Ga<sub>3</sub>VTi<sub>4</sub> in I4/mcm
functional: r2SCAN meta-GGA
average atomic basin volume of titanium from Bader analysis: 12.2 Å³
average atomic basin volume of vanadium from Bader analysis: 13.5 Å³
average atomic basin volume of gallium from Bader analysis: 21.4 Å³

Sc3Rh4Cu in R-3m
functional: r2SCAN meta-GGA
average atomic basin volume of scandium from Bader analysis: 9.7 Å³
average atomic basin volume of rhodium from Bader analysis: 20.4 Å³
average atomic basin volume of copper from Bader analysis: 12.9 Å³

Ag3Au3Ga2 in Cmcm
functional: r2SCAN meta-GGA
average atomic basin volume of silver from Bader analysis: 17.4 Å³
average atomic basin volume of gold from Bader analysis: 20.9 Å³
average atomic basin volume of gallium from Bader analysis: 13.8 Å³

stannite CoCu<sub>2</sub>GeS<sub>4</sub>
functional: r2SCAN meta-GGA
average atomic basin volume of copper from Bader analysis: 13.3 Å³
average atomic basin volume of cobalt from Bader analysis: 12.9 Å³
average atomic basin volume of germanium from Bader analysis: 13.5 Å³
average atomic basin volume of sulfur from Bader analysis: 23.0 Å³

RuBi4Cl2 in I4/m
functional: r2SCAN+rVV10
average atomic basin volume of ruthenium from Bader analysis: 18.5 Å³
average atomic basin volume of bismuth from Bader analysis: 30.7 Å³
average atomic basin volume of chlorine from Bader analysis: 33.1 Å³

La2CdPtO6 in P21/c
functional: r2SCAN meta-GGA
average atomic basin volume of lanthanum from Bader analysis: 18.0 Å³
average atomic basin volume of cadmium from Bader analysis: 13.4 Å³
average atomic basin volume of platinum from Bader analysis: 12.4 Å³
average atomic basin volume of oxygen from Bader analysis: 12.5 Å³

HfBa<sub>5</sub>N<sub>4</sub>F<sub>2</sub> in Amm2
functional: r2SCAN meta-GGA
average atomic basin volume of barium from Bader analysis: 27.1 Å³
average atomic basin volume of hafnium from Bader analysis: 13.8 Å³
average atomic basin volume of nitrogen from Bader analysis: 20.6 Å³
average atomic basin volume of fluorine from Bader analysis: 16.2 Å³

Sn<sub>2</sub>Mg<sub>2</sub>SrO<sub>7</sub> in I4/mmm
functional: r2SCAN meta-GGA
average atomic basin volume of strontium from Bader analysis: 17.2 Å³
average atomic basin volume of magnesium from Bader analysis: 4.6 Å³
average atomic basin volume of tin from Bader analysis: 9.3 Å³
average atomic basin volume of oxygen from Bader analysis: 14.2 Å³

C<sub>20</sub>H<sub>16</sub>Br<sub>2</sub>CuN<sub>8</sub>S<sub>2</sub> in P-1
functional: r2SCAN+rVV10
average atomic basin volume of copper from Bader analysis: 15.4 Å³
average atomic basin volume of carbon from Bader analysis: 9.6 Å³
average atomic basin volume of nitrogen from Bader analysis: 12.5 Å³
average atomic basin volume of hydrogen from Bader analysis: 6.3 Å³
average atomic basin volume of sulfur from Bader analysis: 24.5 Å³
average atomic basin volume of bromine from Bader analysis: 38.8 Å³

Ta2V3Ge in P63/mmc
functional: r2SCAN meta-GGA
average atomic basin volume of tantalum from Bader analysis: 17.3 Å³
average atomic basin volume of vanadium from Bader analysis: 12.3 Å³
average atomic basin volume of germanium from Bader analysis: 17.8 Å³

Ti2V2C3 in C2/m
functional: r2SCAN meta-GGA
average atomic basin volume of titanium from Bader analysis: 9.0 Å³
average atomic basin volume of vanadium from Bader analysis: 10.6 Å³
average atomic basin volume of carbon from Bader analysis: 12.1 Å³

UTl<sub>3</sub>Te<sub>4</sub> in P2/c
functional: r2SCAN+rVV10
average atomic basin volume of thallium from Bader analysis: 32.2 Å³
average atomic basin volume of uranium from Bader analysis: 22.7 Å³
average atomic basin volume of tellurium from Bader analysis: 42.0 Å³

In<sub>2</sub>Cs<sub>2</sub>As<sub>2</sub>O<sub>7</sub> in Imm2
functional: r2SCAN meta-GGA
average atomic basin volume of cesium from Bader analysis: 39.4 Å³
average atomic basin volume of indium from Bader analysis: 16.2 Å³
average atomic basin volume of arsenic from Bader analysis: 23.1 Å³
average atomic basin volume of oxygen from Bader analysis: 18.4 Å³

tetragonal IrTi
functional: r2SCAN meta-GGA
average atomic basin volume of titanium from Bader analysis: 8.9 Å³
average atomic basin volume of iridium from Bader analysis: 20.8 Å³

CaY3Ni14 in R3m
functional: r2SCAN meta-GGA
average atomic basin volume of calcium from Bader analysis: 11.9 Å³
average atomic basin volume of yttrium from Bader analysis: 14.3 Å³
average atomic basin volume of nickel from Bader analysis: 13.8 Å³

ErU2O2S3 in I4/mmm
functional: r2SCAN meta-GGA
average atomic basin volume of erbium from Bader analysis: 14.7 Å³
average atomic basin volume of uranium from Bader analysis: 18.3 Å³
average atomic basin volume of oxygen from Bader analysis: 10.8 Å³
average atomic basin volume of sulfur from Bader analysis: 27.1 Å³

In<sub>2</sub>La<sub>5</sub>Se<sub>2</sub> in Cmce
functional: r2SCAN+rVV10
average atomic basin volume of lanthanum from Bader analysis: 26.4 Å³
average atomic basin volume of indium from Bader analysis: 36.3 Å³
average atomic basin volume of selenium from Bader analysis: 32.9 Å³

ZnLuRbO<sub>3</sub> in Cmcm
functional: r2SCAN meta-GGA
average atomic basin volume of rubidium from Bader analysis: 25.8 Å³
average atomic basin volume of lutetium from Bader analysis: 12.1 Å³
average atomic basin volume of zinc from Bader analysis: 10.7 Å³
average atomic basin volume of oxygen from Bader analysis: 16.7 Å³

NaBO<sub>2</sub> in R-3c
functional: r2SCAN meta-GGA
average atomic basin volume of sodium from Bader analysis: 8.3 Å³
average atomic basin volume of boron from Bader analysis: 1.6 Å³
average atomic basin volume of oxygen from Bader analysis: 16.5 Å³

Pb<sub>3</sub>BaK<sub>2</sub>O<sub>8</sub> in R3m
functional: r2SCAN meta-GGA
average atomic basin volume of potassium from Bader analysis: 20.9 Å³
average atomic basin volume of barium from Bader analysis: 30.8 Å³
average atomic basin volume of lead from Bader analysis: 15.0 Å³
average atomic basin volume of oxygen from Bader analysis: 16.8 Å³

LaEuPd2 in Amm2
functional: r2SCAN meta-GGA
average atomic basin volume of lanthanum from Bader analysis: 23.8 Å³
average atomic basin volume of europium from Bader analysis: 21.0 Å³
average atomic basin volume of palladium from Bader analysis: 28.1 Å³

W<sub>6</sub>Ta<sub>5</sub>Ti in Immm
functional: r2SCAN meta-GGA
average atomic basin volume of titanium from Bader analysis: 9.8 Å³
average atomic basin volume of tantalum from Bader analysis: 14.8 Å³
average atomic basin volume of tungsten from Bader analysis: 19.4 Å³

C<sub>13</sub>H<sub>14</sub>N<sub>2</sub>O<sub>6</sub>S in P-1
functional: r2SCAN+rVV10
average atomic basin volume of carbon from Bader analysis: 9.7 Å³
average atomic basin volume of hydrogen from Bader analysis: 4.2 Å³
average atomic basin volume of oxygen from Bader analysis: 16.6 Å³
average atomic basin volume of nitrogen from Bader analysis: 12.9 Å³
average atomic basin volume of sulfur from Bader analysis: 5.1 Å³

Ca2NiCuGa in Imm2
functional: r2SCAN meta-GGA
average atomic basin volume of calcium from Bader analysis: 14.8 Å³
average atomic basin volume of nickel from Bader analysis: 22.4 Å³
average atomic basin volume of copper from Bader analysis: 22.0 Å³
average atomic basin volume of gallium from Bader analysis: 25.4 Å³

Al<sub>10</sub>NiLa<sub>2</sub> in I4/mmm
functional: r2SCAN meta-GGA
average atomic basin volume of lanthanum from Bader analysis: 23.4 Å³
average atomic basin volume of nickel from Bader analysis: 27.2 Å³
average atomic basin volume of aluminum from Bader analysis: 17.5 Å³

InMgLi<sub>2</sub> in Fm-3m
functional: r2SCAN meta-GGA
average atomic basin volume of lithium from Bader analysis: 3.7 Å³
average atomic basin volume of magnesium from Bader analysis: 13.3 Å³
average atomic basin volume of indium from Bader analysis: 53.6 Å³

K5BaNbAs4 in Cc
functional: r2SCAN+rVV10
average atomic basin volume of potassium from Bader analysis: 23.9 Å³
average atomic basin volume of barium from Bader analysis: 30.7 Å³
average atomic basin volume of niobium from Bader analysis: 17.4 Å³
average atomic basin volume of arsenic from Bader analysis: 48.4 Å³

NaEuTiNbO6F in Imma
functional: r2SCAN meta-GGA
average atomic basin volume of sodium from Bader analysis: 8.1 Å³
average atomic basin volume of europium from Bader analysis: 15.2 Å³
average atomic basin volume of titanium from Bader analysis: 6.8 Å³
average atomic basin volume of niobium from Bader analysis: 8.8 Å³
average atomic basin volume of oxygen from Bader analysis: 13.7 Å³
average atomic basin volume of fluorine from Bader analysis: 14.2 Å³

PtCuS<sub>4</sub> in C2/c
functional: r2SCAN+rVV10
average atomic basin volume of copper from Bader analysis: 13.7 Å³
average atomic basin volume of platinum from Bader analysis: 23.9 Å³
average atomic basin volume of sulfur from Bader analysis: 22.1 Å³

C<sub>4</sub>H<sub>10</sub>N<sub>4</sub>Si in P2<sub>1</sub>
functional: r2SCAN+rVV10
average atomic basin volume of silicon from Bader analysis: 4.4 Å³
average atomic basin volume of carbon from Bader analysis: 13.3 Å³
average atomic basin volume of nitrogen from Bader analysis: 14.1 Å³
average atomic basin volume of hydrogen from Bader analysis: 7.0 Å³

Eu<sub>2</sub>LiGe<sub>3</sub> in Pnnm
functional: r2SCAN meta-GGA
average atomic basin volume of lithium from Bader analysis: 3.9 Å³
average atomic basin volume of europium from Bader analysis: 21.7 Å³
average atomic basin volume of germanium from Bader analysis: 31.1 Å³

Sc<sub>2</sub>CSb in R-3m
functional: r2SCAN meta-GGA
average atomic basin volume of scandium from Bader analysis: 10.7 Å³
average atomic basin volume of carbon from Bader analysis: 18.6 Å³
average atomic basin volume of antimony from Bader analysis: 32.3 Å³